First-principles data

Formula  Theory  Remark  O coverage [ML]
O/Nb(110) (100 L O2 at 350 K)  kinetic Monte Carlo on the mean of r2SCAN and BEEF-vdW  a bulk oxide is more stable  1